Calculated properties

WSiC₂ (P3m1, trigonal) by RPBE (remark: doubtful: it includes the strain energy of another functional's geometry) → formation energy per atom 0.23 eV atom⁻¹
SnHf₃O₈ (Amm2, orthorhombic) by GGA-PBE (remark: doubtful: it includes the strain energy of another functional's geometry) → formation energy per atom -3.00 eV atom⁻¹